First-principles data

Calculations on a nanosheet of rhombohedral chromium(III) chloride (R-3, No. 148) (2L) with HSE yield a maximum spin magnetic moment on a single atom of 3.006 μB. With AM05, we obtain for elpasolite CrKRb2F6 a maximum spin magnetic moment on a single atom of 2.753 μB. In the lab, GaFeO3 (Pc2_1n, Pna21) shows an ordered moment of 3.9 μB (for Fe, Fe1 site). With SCAN, we obtain for LiNbO3-type GaFeO3 (R3c) (remark: not the ground state) a maximum spin magnetic moment on a single atom of 4.148 μB. Calculations on Rb4MoS4 (P-43m) with GGA-PBEsol yield a maximum spin magnetic moment on a single atom of 1.339 μB. With GGA-PBEsol, we obtain for MnCs2Te2 (C2/c, No. 15) a maximum spin magnetic moment on a single atom of 4.304 μB. Calculations on Cu2Na2TeO6 (C2/m, No. 12) with GGA-PBEsol yield a maximum spin magnetic moment on a single atom of 0.543 μB. Calculations on SbFeO3 (R3c, No. 161) with PBE+U yield a maximum spin magnetic moment on a single atom of 3.822 μB. Calculations on a substitutional vanadium impurity at the titanium site (site 1 of 3) in ordered Zr0.25Ti0.75O2 (Pm, No. 6) (1 out of 6) with GGA-PBEsol (remark: doubtful) yield a maximum spin magnetic moment on a single atom of 0.860 μB.